Crystal	Space group	Case	Theory	Heat of formation [eV per atom]	measured
LuGaO₃	P6₃cm, hexagonal	-	HSE	-2.83	-
HoPtSi	Pnma, orthorhombic	-	r²SCAN	-1.31	-
Ca2Pd2In	C2/c	-	r²SCAN	-0.77	-
YMoN₃	C2/c, monoclinic	-	r²SCAN+rVV10	-1.15	-
ZrFe₃Si₂	C2/m, monoclinic	no spin	r²SCAN	-0.24	-
CaMgAl	Imma, orthorhombic	-	r²SCAN	-0.21	-
CaGeO3 wollastonite	P-1	-	r²SCAN	-2.52	formation enthalpy -1285.3 kJ/mol (triclinic, 298 K)
Sr3SiO5	I4/mcm	-	r²SCAN	-3.21	-